## TiB2 (titanium diboride) (P6/mmm, #191), cadmium diffusing interstitially
RPBE on r2SCAN geometries results
remark: not checked against measurements
migration barrier (within the (001) plane): 2.56 eV
migration barrier (in all three dimensions): 3.00 eV
energy of the true interstitial above the lowest form, where it takes a host atom's site: 2.30 eV
migration barrier as a true interstitial, never resting on a host atom's site: 0.26 eV

## fluorinated monoclinic HfO2(-111), with 18.3 F per nm², ligand transfer F* + Al(CH3)3 → CH3* + AlF(CH3)2, which hands CH3 to a top Hf atom (originally bonded to 5 F and 3 O; already with 1 CH3 in place of as many F), 1.31 nm² cell
rev-vdW-DF2//r2SCAN+rVV10 results
remark: r2SCAN+rVV10 missed its lab check on barriers; a higher saddle may lie on the way; a surface atom is also pulled from its site; the product has a lower form; the starting surface has a lower form; the surface is metastable, as it has a lower form
overall barrier (largest rise from any state to a later one, desorption included): 2.15 eV

## ZB indium monophosphide, Vac_P-C_P, charge +1, spin 1/2, about Cs symmetry, nucleus: In with 4 P at 2.55 to 2.59 Å, 4.11 Å from the atom with the most spin, mean of 2 alike
r2SCAN on HSE06 geometries results
remark: this charge is never the stable one; the isotropic part lacks core polarization; in a test radical the isotropic part was over 25% off the all-electron value
isotropic ¹¹⁵In hyperfine coupling a: 54.5 MHz
axial ¹¹⁵In hyperfine coupling b (A∥ = a + 2b): 3.73 MHz

## clean monoclinic ZrO2(001) slab, Cl atom (bonded to Zr of the surface) of reacted MoO2Cl2 (split into ClMoO2 (on O and Zr) and Cl (on Zr)), adsorbate coverage of 0.93 per nm²
r2SCAN+rVV10 results
remark: the surface is metastable, as it has a lower form; other products may be lower
bond length Cl-Zr (to the surface): 2.42 Å
height above the adsorbate-free surface's top heavy atom: 1.5 Å

## amorphous In-Ga-Zn-O (In:Ga:Zn = 1:3:2), nearest metal to an H on metal at an O vacancy holding two H (charge 0)
HSE06 ΔSCF on r2SCAN geometries results
remark: not checked against measurements; a learned potential made the glass
core-level Zn 2p binding-energy shift (relative to its element's mean in the defect-free film, mean over 4 sites where that is Zn): 0.26 eV
core-level Zn 2p binding-energy shift (relative to its element's mean in the defect-free film, lowest of 4 sites where that is Zn): -0.04 eV
core-level Zn 2p binding-energy shift (relative to its element's mean in the defect-free film, highest of 4 sites where that is Zn): 0.67 eV
scatter (1σ) of the core-level Zn 2p binding-energy shift (over 4 sites where that is Zn): 0.30 eV

## glassy HfOF2, reaction Hf* + 4 F* + 3 Zn(C2H5)2(g) → Hf vacancy + HfF(C2H5)3(g) + 3 ZnF(C2H5)(g) at a top Hf atom (originally bonded to 6 F), surface area of 1.39 nm² per cell
ωB97M-V//r2SCAN+rVV10 results
remark: r2SCAN+rVV10 missed its lab check on which materials etch; one site of one small amorphous model
overall reaction energy per atom removed: 6.59 eV

## HfCp2Cl2 adsorbed on Hf/N-terminated HfN(100)
RPBE//rev-vdW-DF2 results
remark: the same calculation in rev-vdW-DF2 missed its lab check on binding energies
harmonic free energy of adsorption at 10 Pa (200 °C): 0.73 eV
harmonic free energy of adsorption at 10 Pa (300 °C): 1.00 eV
harmonic free energy of adsorption at 10 Pa (400 °C): 1.26 eV

## amorphous In-Ga-Zn-O (In:Ga:Zn = 2:3:1), O atom (bonded to 3 Ga at 1.86 to 2.09 Å), quenched structure 7, no defects
r²SCAN results
remark: such values missed their lab check; a learned potential made the glass
quadrupole coupling C_Q of ¹⁷O: 4.20 MHz
field-gradient asymmetry η: 0.54

## o-Hf0.5Zr0.5O2(100) on a-SiO2, added Al atom (bonded to 4 O at 1.74 to 1.85 Å; 1.3 Å into the orthorhombic Hf0.5Zr0.5O2 from the interface) at an O vacancy with 2 Al in place of Hf and Zr beside it (charge 0; 1.1 Å into the orthorhombic Hf0.5Zr0.5O2 from the interface) in a stack
HSE06 results
remark: one small model of the interface; the alloy is an ordered stand-in
intrinsic-atomic-orbital (IAO) charge of Al (ground state): 1.27 e

## NbSi2 (niobium disilicide) (P6222, #180), C40-type, sheared along [-12-10] on the (0001) plane, remaining stresses relaxed to zero
r²SCAN results
volume change (at 21% shear strain): 1.0 %
volume change (at 21.4% shear strain): 1.1 %
volume change (at 21.9% shear strain): 1.1 %
volume change (at 22.3% shear strain): 1.2 %
volume change (at 22.8% shear strain): 1.2 %
volume change (at 24.5% shear strain): 2.1 %

## bilayer of GaSe-type Ga2SSe (S-Ga-Ga-Se from the bottom) in AbbA AccA stacking, stacking written from the bottom layer up, anion sites capitalized
r2SCAN+rVV10 results
remark: not checked against measurements
energy relative to AbbA BaaB stacking: 64.54 meV per unit cell
interlayer spacing between the facing atomic planes: 3.892 Å
electrostatic potential step (vacuum above minus below): 450.1 mV

## amorphous In-Ga-Zn-O (In:Ga:Zn = 4:1:1), O atom (bonded to 3 In; to 4 In without the defect; 3.28 Å from the defect) at interstitial H (charge -1; as a hydroxyl; nearest metals Zn at 2.4 Å, In at 2.5 Å, Zn at 2.7 Å, In at 2.8 Å and In at 3.0 Å)
LAK on r2SCAN geometries results
remark: such values missed their lab check; a learned potential made the glass; it may ionize in a larger cell; metals trap two of the electrons, and in HSE06 such forms are almost never as stable as charge +1; the sign means little, as η is near 1
quadrupole coupling C_Q of ¹⁷O: 3.70 MHz

## monoclinic gallium sesquioxide, Vac_Ga-Hf_Ga, charge 0, spin 1, on the Ga site with 4 O at a mean 1.84 Å and the Ga site with 4 O at a mean 1.84 Å, about C2h symmetry, nucleus: Ga with 6 O at 1.92 to 2.08 Å, 1.98 Å from the atom with the most spin, mean of 4 alike
r2SCAN on HSE06 geometries results
remark: the isotropic part lacks core polarization; in a test radical the isotropic part was over 25% off the all-electron value
isotropic ⁶⁹Ga hyperfine coupling a: -44.2 MHz
axial ⁶⁹Ga hyperfine coupling b (A∥ = a + 2b): -0.35 MHz

## wurtzite GaN (P63mc), Sn on Ga's site next to a vacancy of N, charge +1, spin 1/2, about C1 symmetry, nucleus: Ga with 3 N at 1.92 to 1.96 Å, with the most spin
PBEsol on HSE06 geometries results
remark: the isotropic part lacks core polarization
isotropic ⁶⁹Ga hyperfine coupling a: 696 MHz
axial ⁶⁹Ga hyperfine coupling b (A∥ = a + 2b): 35.2 MHz

## aqueous-phase hydrolytic cleavage of the Si–F bond of Si(OH)3-F with H3O⁺ as the acid, 6 additional explicit water molecules, 1 M etchant, associative mechanism
ωB97M-V/SMD//B3LYP-D4 results
remark: this method missed its lab check; probably too high, as the hydronium must stay beside the bond
electronic energy of the reactant complex relative to the separated reactants: -49.0 kJ/mol
electronic energy of the first transition state relative to the separated reactants (Si-O forms): -24.0 kJ/mol
electronic energy of the first intermediate relative to the separated reactants (adduct): -40.0 kJ/mol
electronic energy of the second transition state relative to the separated reactants (H transfer): -21.8 kJ/mol
electronic energy of the second intermediate relative to the separated reactants (adduct): -22.8 kJ/mol
electronic energy of the third transition state relative to the separated reactants (Si-F breaks and 2 H transfers): 4.7 kJ/mol

## gaseous GaCl2(hfac)⁻, doublet, anion of: dichloro(hexafluoroacetylacetonato)gallium
ωB97X-D3(BJ) results
Hirshfeld charge on the Ga atom: 0.53 e
Hirshfeld charge on each Cl atom: -0.30 e
Hirshfeld charge on the hexafluoroacetylacetonato ligand: -0.92 e
Hirshfeld spin population on the Ga atom: 0.01
Hirshfeld spin population on each Cl atom: 0.00
Hirshfeld spin population on the hexafluoroacetylacetonato ligand: 0.99

## *N(CH3)2 → *CH3NCH2 + *H on Ni2Al3(10-11) (Al-terminated)
rev-vdW-DF2 results
remark: this method missed its lab check; the barrier may be too low, as DFT didn't follow the whole path
activation barrier from the adsorbed reactant: 1.07 eV

## surface reaction SiBrCl_ads → SiCl_ads + Br_ads on tetragonal MoSi2(110) terminated by both Mo and Si atoms
optB88-vdW//rev-vdW-DF2 results
remark: the same calculation in rev-vdW-DF2 missed its lab check
activation barrier from the adsorbed reactant: 0.06 eV

## gas-phase abstraction pathway from W(CH3)6 + H to W(CH2)(CH3)5 + H2
PW6B95-D3(BJ)//ωB97X-D3(BJ) results
remark: the same calculation in ωB97M-V missed its lab check on transition metals' reaction enthalpies; a species has a lower, rearranged form
reaction enthalpy at 298 K: -30.5 kJ/mol

## Pb single atom on defective free-standing 1H-MoTe2 monolayer with one missing Mo atom
rev-vdW-DF2 on r2SCAN+rVV10 geometries results
remark: the same calculation in r2SCAN+rVV10 missed its lab check
binding energy (at its deepest site, against the free atom, positive if bound): 3.23 eV
energy relative to the free atom (at the transition state for passing through): -1.63 eV
energy relative to an adatom on the pristine sheet (at its deepest site): -2.09 eV
energy relative to an adatom on the pristine sheet (at the transition state for passing through): -0.49 eV

## AlI–Cl bond-breaking step AlClI* → AlI* + Cl* on Al-terminated D023-ZrAl3(110)
rev-vdW-DF2 results
remark: this method missed its lab check
activation barrier from the adsorbed reactant: 0.33 eV

## amorphous In-Zn mixed oxide with a molar In-to-Zn ratio of 2:1, O atom (bonded to 3 In and 1 Zn; 3.46 Å from the defect) at an O vacancy (charge +2; the missing O was bonded to 1 In and 3 Zn; nearest metals Zn at 1.8 Å, Zn at 2.0 Å, In at 2.7 Å, Zn at 2.7 Å and In at 3.3 Å)
LAK on r2SCAN geometries results
remark: such values missed their lab check; a learned potential made the glass
quadrupole coupling C_Q of ¹⁷O: -3.15 MHz

## Bi on Ti's site in amorphous Ru50Ti50, mean over sites
RPBE on r2SCAN geometries results
remark: not checked against measurements; a learned potential made the glass; only 1 site gave a value; sites were chosen for an easy hop of the host's atom
binding energy to a neighbouring Ti vacancy (positive if they attract): 0.41 eV
barrier to hop into a neighbouring Ti vacancy: 0.28 eV

## ZrN (Fm-3m), in shear on (111) along [-1-12], other stresses relaxed
r²SCAN results
remark: past the first instability in r2SCAN
true shear stress (at 21% shear strain): 26.2 GPa
true shear stress (at 22.8% shear strain): 26.4 GPa
true shear stress (at 24.5% shear strain): 26.3 GPa
true shear stress (at 26.2% shear strain): 25.7 GPa
true shear stress (at 28% shear strain): 25.0 GPa

## Pd2Al3 (P-3m1), free-standing 0.8 nm thick (10-10) film, 7 atomic layers, both faces Al-terminated, 300 K, current along [1-210]
PBEsol on rescaled r2SCAN geometries results
remark: not checked against measurements
ballistic conductance per width: 4.56 G₀/nm
ballistic conductance per cross-sectional area: 0.441 ×10¹⁵ S/m²
ratio to the bulk's ballistic conductance per area: 0.790
ratio to the bulk's conductivity (at the same constant relaxation time): 0.588

## amorphous In-Ga mixed oxide with a molar In-to-Ga ratio of 1:1, O atom (bonded to 1 In and 2 Ga; 3.38 Å from the defect) at interstitial H (charge -1; as H on metal; nearest metals Ga at 1.8 Å, In at 2.1 Å, In at 2.3 Å, In at 3.0 Å and Ga at 3.3 Å)
HSE06 on r2SCAN geometries results
remark: such values missed their lab check; a learned potential made the glass; usually not the lowest form at this charge
quadrupole coupling C_Q of ¹⁷O: 3.34 MHz

## sinoite (disilicon dinitride oxide), O_N-B_Si, -1 charge state, S = 1/2, symmetry close to C1
DD-PBE0 on HSE06 geometries results
remark: this charge is never the stable one
net spin on all the B atoms: 0.51 electrons
net spin on all the N atoms: 0.17 electrons
net spin on all the O atoms: 0.13 electrons
net spin on all the Si atoms: 0.19 electrons

## amorphous In-Ga-Zn-O (In:Ga:Zn = 1:2:1), Ga atom (bonded to 4 O; to 5 O without the defect; 2.31 Å from the defect) at an O vacancy with one H 2.4 Å away (charge -1; as H on metal; the missing O was bonded to 3 Ga; the metals nearest to the vacant site are Ga at 1.4 Å, Zn at 2.0 Å, Ga at 2.3 Å, Zn at 3.0 Å and Ga at 3.2 Å)
LAK on r2SCAN geometries results
remark: such values missed their lab check; a learned potential made the glass; metals trap two of the electrons, and in HSE06 such forms are almost never as stable as charge +1
quadrupole coupling C_Q of ⁷¹Ga: -27.8 MHz

## adsorbate-free GaP(001) in the 2×4 mixed-dimer structure, neutral Al atom on Ga's site, A = 2.36 nm² per surface cell
r2SCAN+rVV10 results
remark: this method missed its lab check
segregation energy from the sixth atomic layer to the top atomic layer (negative if favourable): 0.53 eV
segregation energy from the sixth atomic layer to the second atomic layer (a fourfold site next to one cation) (negative if favourable): 0.08 eV
segregation energy from the sixth atomic layer to the second atomic layer (a fourfold site next to two cations) (negative if favourable): 0.41 eV
segregation energy from the sixth atomic layer to the second atomic layer (a threefold site next to one cation) (negative if favourable): 0.45 eV
segregation energy from the sixth atomic layer to the fourth atomic layer (negative if favourable): -0.06 eV

## wurtzite aluminium nitride (P63mc, #186), Vac_Al-Ga_Al, charge 0, spin 3/2, about Cs symmetry, nucleus: N with 3 Al at 1.86 Å, 3.37 Å from the atom with the most spin
HSE06 results
isotropic ¹⁴N hyperfine coupling a: 10.3 MHz
axial ¹⁴N hyperfine coupling b (A∥ = a + 2b): 8.85 MHz
quadrupole coupling eQVzz/h of ¹⁴N: 3.70 MHz
field-gradient asymmetry η: 0.00
net spin on the atom (in its Voronoi cell): 0.568 electrons
net s spin on the atom (in its PAW sphere): 0.018 electrons

## bare anatase TiO2(101), F atom (bonded to Ti of the surface) of reacted SiF4 (split into F3Si (on O and Ti) and F (on Ti)), coverage 0.86 per nm²
HSE06 ΔSCF on r2SCAN+rVV10 geometries results
remark: not checked against measurements; other products may be lower
core-level F 1s binding-energy shift (relative to F bonded to Si in gaseous SiF4): -5.19 eV

## the reactant complex of the gas-phase ligand exchange MoHF5 + AlH3 → MoH2F4 + AlH2F, singlet
ωB97X-D3(BJ) results
entropy at 298 K and 1 bar relative to the separated reactants: -122.4 J/(mol K)
total Hirshfeld charge on the first reactant's atoms: 0.25 e